DFT results

Within r2SCAN meta-GGA, Ta6V7 [R-3m] is found to have a volume of 15.6 Å³/atom.
Within DFT (PBEsol), the (110) surface of Fr2TeS2 [Cmc21] (6.4 Å film) is found to have a surface energy of 0.18 J/m2.